Simulation summary

Task: estimate the r2SCAN+rVV10 result for a surface Al atom (bonded to 3 O, and to I of the adsorbate; 0.3 Å above the adsorbate-free surface's top heavy atom) beside intact adsorbed SiH2I2 on clean α-Al2O3(0001) surface (adsorption density 0.73 nm⁻²) (remark: at best metastable, as a reacted form is lower).
Answer: smallest bonded Al–O distance 1.71 angstrom, maximum Al–O bond length 1.72 angstrom and r(Al_surf–I_ads) 2.90 angstrom